{"formula": "Y4N2Se2S (31-2)", "sg": "C2/m, monoclinic", "xc": "r²SCAN", "ionization potential (IP) [eV]": 4.7}
{"formula": "CrHfO5", "sg": "P41212, tetragonal", "xc": "r2SCAN+rVV10", "formation energy [eV atom⁻¹]": -2.6}
{"formula": "FeAsTe (010)", "sg": "P21212, orthorhombic", "case": "non-spin-polarized", "xc": "r²SCAN", "ionization potential (IP) [eV]": 4.9}
{"formula": "LiMnPO4", "sg": "Pnma", "xc": "r2SCAN+U", "magnetic moment [μ_B/atom]": 0.0}